{"compound": "zircon-type HoVO₄", "method": "PBE+D3", "energy of formation [eV/atom]": -3.06}
{"compound": "PrH2", "space_group": "Fm-3m", "method": "rVV10", "energy of formation [eV/atom]": -0.66, "measured": "formation enthalpy = -208 kJ/mol"}
{"compound": "alamosite (PbSiO₃)", "method": "HSE06, corrected for spin-orbit coupling", "energy of formation [eV/atom]": -2.17, "measured": "formation enthalpy = -273.83 kcal/mol, or -2.3749 eV/atom (alamosite)"}
{"compound": "antifluorite Mg₂Pb", "method": "r²SCAN", "energy of formation [eV/atom]": -0.16, "measured": "formation enthalpy = -52.72 kJ/mol"}